Computed values

Compound, Space group, System, Method, Remark, Result
gaseous tris(dimethylamido)(isopropyl)tin (Sn(iPr)(NMe2)3), -, "N atom (bonded to 2 C and Sn; one of 3 alike), isolated molecule", HSE06 ΔSCF on r2SCAN+rVV10 geometries, -, "N 1s binding energy (referenced to the vacuum level, calibrated to one measured line) 403.20 eV; N 1s core-level shift with respect to N bound to 3 H atoms in gaseous NH₃ -2.32 eV"
Ti-alloyed polar Pca2₁ Hf₀.₅Zr₀.₅O₂ with Ti on 3.12% of cation sites, -, "stress-free, one quasi-random Zr16Hf15TiO64 cell", HSE06, not checked against measurements, average high-frequency dielectric constant ε∞ 4.60
"tetragonal HfO₂:C (P42/nmc, C at 3.12% of cations)", -, "stress-free, one quasi-random Hf31CO64 cell", LDA, "the same calculation in r2SCAN+rVV10 missed its lab check; the tetragonal cell is distorted, and is tetragonal only on average", energy relative to the polar orthorhombic Pca2_1 phase 47.6 meV per formula unit
gaseous BMe2(SiCl3), -, name: dimethyl(trichlorosilyl)borane, ωB97X-D3(BJ), -, ZPVE 2.268 eV
amorphous SiO₂ with 4.1 OH per 100 Å² of surface, -, "reaction O-H* + MoO2Cl2 → O-MoO2Cl* + HCl at a full inhibitor layer of pyridine (bound by pyridine → pyridine*; 2.1 per nm²), less one molecule per cell,, 1.45 nm² cell", r2SCAN+rVV10, not checked against measurements; one patch of a glass that a learned potential made; the slab has a lower form, "transition-state energy relative to the separated reactants -0.21 eV; barrier height measured from the adsorbed state 0.88 eV; ΔEr for forming the adsorbed products from the non-interacting reactants -0.32 eV; ΔE, separated reactants → separated products -0.02 eV"
the reaction cyclo[CH2CH2CH2CH2CH2]* → cyclo[CH2CH2CH2CH2CH]* + H* on Mo/N-terminated β-Mo2N(001), -, -, harmonic transition-state theory on rev-vdW-DF2, this method missed its lab check on barriers, "200 °C forward rate constant, log10(k/s⁻¹) 6.7; 300 °C forward rate constant, log10(k/s⁻¹) 7.7; 400 °C forward rate constant, log10(k/s⁻¹) 8.5; base-10 logarithm of the per-site reverse rate constant in s⁻¹ at 300 °C and unit coverages 5.5; log10 γ at 300 °C, γ = reaction probability per gas-surface collision -2.9"
3-atom Ag cluster on the TiN(111) surface terminated with a monolayer of NH substituting for the next N layer, -, unreacted with the surface, r2SCAN+rVV10, this method missed its lab check; an idealized termination, energy of the heaped or upright form less the flat-lying form -0.31 eV
indium gallium zinc oxide (InGaZnO₄), "P2/m, no. 10", "tungsten-vacancy pair (WIn–VZn), with its cations ordered, in its lowest form at each charge", HSE06, not checked against measurements, relaxation volume in charge state 0 -3.2 Å^3
*SiHF₂ → *SiHF + *F on the Ni/Si-terminated NiSi(111) facet, -, -, optB88-vdW//rev-vdW-DF2, the same calculation in rev-vdW-DF2 missed its lab check; the saddle has no imaginary mode on a rigid slab, forward activation barrier from the adsorbed reactant 0.63 eV
β-Si3N4(0001) with 6.0 NH2 and 6.0 NH per nm², -, "band of the symmetric N-H stretch of hydrogen-bonded NH2 bonded to Si (one mode per cell) at the reacting site before the step N-MoCl4* + NH3 → N-MoCl3(NH2)* + HCl (earlier: MoCl5 binds at N-H and loses Cl as HCl; one surface proton had also moved), 1.5 nm² cell", GGA-PBEsol, such values missed their lab check in r2SCAN+rVV10, wave number (harmonic) 3315 1/cm
bare W(100), -, "one impact of a neutral 15 eV He atom, incident along the normal, on a line that passes 1.29 Å from W at the top and 1.64 Å from W at the top, slab at 0 K, depths below the host's highest atom, negative above it", r2SCAN molecular dynamics, "one trajectory, not a mean", projectile KE after 0.5 fs 14.95 eV; projectile KE after 2.9 fs 14.81 eV; projectile KE after 5.4 fs 14.46 eV; projectile KE after 7.8 fs 13.51 eV; projectile KE after 10.5 fs 10.23 eV; projectile KE after 13.7 fs 7.47 eV
equilibrium [CoF₃(H₂O)₃](aq) + F⁻(aq) ⇌ [CoF₄(H₂O)₂]⁻(aq) + H₂O, -, -, DLPNO-CCSD(T)/CBS//B3LYP-D4 plus ωB97M-V/SMD solvation with no outer waters, the same calculation in ωB97M-V/SMD missed its lab check; the method's mean absolute error on like measurements is 9.5 log units, log10 of the association constant at 25 °C 13.5
polar orthorhombic (Pca21) HfO2 with Gd on 6.25% of the cation sites and compensating vacancies on 1.56% of the O sites, -, "(001) film at -2% biaxial strain, one quasi-random Hf30Gd2O63 cell", r2SCAN+rVV10, not checked against measurements, unit-cell edge length a 5.146 Å; b-axis length 4.936 Å; lattice constant c 5.146 Å
moly disulfide (MoS₂), -, "S recoil, 2H polytype, bonded to 3 Mo, 150-atom cell at 0 K, at r2SCAN+rVV10's lattice, kicked about 3° off [000-1], 128° from pointing at a bonded neighbour, on a line that passes 0.2 Å from the Mo atom 4.7 Å ahead, one trajectory after a recoil of 8.29 eV", r²SCAN, not checked against measurements, maximum potential energy along the trajectory relative to the perfect crystal 7.60 eV
the aqueous cleavage of the Si-N bond of Si(NH2)2F-NHSiH3 (a cluster model of silicon nitride) by HF, -, "1 further explicit water, etchant at 1 mol/L, associative path", ωB97M-V/C-PCM//B3LYP-D4, this method missed its lab check, "Gibbs free energy of association of the separated reactants into the reactant complex at 25 °C 25.0 kJ/mol; Gibbs free energy of the first transition state (Si-F bond formation) relative to the separated reactants at 25 °C 38.8 kJ/mol; Gibbs free energy of the first intermediate (adduct) relative to the separated reactants at 25 °C -48.7 kJ/mol; Gibbs energy ΔG at 25 °C of transition state 2 (2 hydrogen transfers) referenced to infinitely separated reactants 35.3 kJ/mol; second-intermediate free energy referenced to the free reactants (adduct, 25 °C) -11.9 kJ/mol; free energy of the third transition state (Si-N bond breaking) with respect to the isolated reactants at 25 °C -12.7 kJ/mol"
alpha-Al2O3, R-3c, "P on O's site, net spin 1 μB at charge 0 and 0 μB at charge -1", HSE06, -, (0/-) acceptor level above the valence band 4.38 eV; (0/-) acceptor level below the conduction band 3.73 eV
gaseous MoH(CH2CHCH2)(CO)2, -, -, ωB97X-D3(BJ), -, μ_tot 4.29 D
gallium monoarsenide (GaAs), "F4̄3m, no. 216", "ordered alloy with C substituting for 1 of 8 Ga atoms, neutral Ga7CAs8 cell of symmetry F-43m", GGA-PBEsol, -, mean lattice parameter ⟨a⟩ (host-cell basis) 5.557 Å
hydroxyl-covered monoclinic HfO₂(1̄11) with OH densities of 2.3 nm⁻² (terminal) and 2.3 nm⁻² (bridging), -, "C atom (bonded to 3 H and Hf) of intact adsorbed Hf(MeCp)2Me(OMe), coverage 0.76 per nm²", r2SCAN+rVV10, -, bond length d(C-H) 1.09 Å; bond length d(C-Hf) 2.27 Å; perpendicular height above the outermost heavy atom of the adsorbate-free substrate 1.8 Å
amorphous oxide with a metal composition of In:Ga:Zn = 3:1:2, -, "O atom (bonded to 3 In and 1 Ga; 3.36 Å from the defect) at interstitial H (charge -1; as a hydroxyl; nearest metals Zn at 2.5 Å, Ga at 2.6 Å, Zn at 2.6 Å, Zn at 2.6 Å and In at 2.7 Å)", r²SCAN, "not checked against measurements; a learned potential made the glass; it may ionize in a larger cell; metals trap two of the electrons, and in HSE06 such forms are almost never as stable as charge +1; includes a lasting rearrangement of the glass; without the cell's charged background, about 0.2 eV higher per unit of positive charge; with the core hole its sign may differ", initial-state ΔBE(O 1s) vs. the O mean in the defect-free film -0.14 eV; defect-induced initial-state shift in the O 1s binding energy of the same atom 0.01 eV
polar orthorhombic (Pca21) HfO₂ with Pr on 12.5% of the cation sites and compensating vacancies on 3.12% of the O sites, -, "stress-free, one quasi-random Hf28Pr4O62 cell, single domain, axis 1 the long one and 3 along the polarization as counted from fluorite", r²SCAN, not checked against measurements; the polar phase is strongly distorted, piezoelectric tensor component e33 -0.56 C/m²; piezoelectric tensor component e31 -0.63 C/m²; piezoelectric tensor component e32 -0.70 C/m²; piezoelectric tensor component e15 0.08 C/m²; piezoelectric tensor component e24 0.64 C/m²
"SiH₃N(CH₃)₂_ad → SiH₂N(CH₃)₂_ad + H_ad on IrSi (011) (Si-terminated, axes b < a < c)", -, -, r2SCAN+rVV10//rev-vdW-DF2, the same calculation in rev-vdW-DF2 missed its lab check; it probably has a faster way to split; the saddle is mainly another motion than the bond's breaking, apparent activation energy relative to the gas-phase reactant -1.68 eV
Ca_Al at the 180° (213̄0) domain wall in wurtzite AlN, -, "an IDB* with a kink every 2½ cells, whose step moves those kinks, charge -1, one defect per 82 Å² of wall", PBEsol on r2SCAN+rVV10 geometries, "not checked against measurements; uncorrected for its images' field, which can attract the wall", "E_bind (defect–wall, positive when attractive) 0.145 eV; absolute energy difference between the two domains 0.000 eV"
GeAsSe, "Pnna, no. 52", cobalt at an interstitial site (Coᵢ), r2SCAN+rVV10 with HSE06 band edges, a lower state may be missing; less sure for a partly filled d or f shell; a charge may not be stable, (+/0) donor level above the valence band 1.62 eV; (+/0) donor level below the conduction band 0.65 eV; (0/-) acceptor level above the valence band 1.76 eV; (0/-) acceptor level below the conduction band 0.51 eV